Computed values

r2SCAN ΔSCF gives Cu_i-Lu_Hf in m-HfO2 (charge 0, atom: Cu with 4 O at 1.89 to 2.38 Å, 3 Hf at 2.60 to 2.83 Å and 1 Lu at 2.70 Å, part of the defect) (remark: such values missed their lab check, which had only other elements) a Cu 2p core-level binding energy shift relative to substitutional Cu on the Hf site in charge state -3 of 3.00 eV, a Cu 2p BE shift due to initial-state effects, relative to the Cu-on-Hf defect at q = -3 of 3.33 eV and a final-state component of the Cu 2p CLS (vs. Cu_Hf with q = -3) of -0.33 eV.